Sc2Cu [I4/mmm] was studied in r2SCAN+rVV10, where its total magnetic moment per atom equals 0.0 μB per atom.

Ti6IrIn [Pm-3] was studied in r²SCAN, where its ΔH_f equals -0.4 eV/atom.